B11 TiCu, +1.5% (110) biaxial strain by EAM (force field) → elastic strain energy 4.293 meV/atom, ⟨σ∥⟩ (tension positive) 2.963 GPa
CdZnAlIn3O8 (R3m) by SevenNet-l3i5 (machine-learned potential) → maximum phonon frequency at Γ (simulation cell) 636.9 cm^-1
MoRh (P4/mmm) by optPBE-vdW → V/N 14.9 Å³/atom
ordered In0.25Ga0.25Al0.5Sb (#82) by GGA-PBEsol → calculated band-gap energy 0.57 eV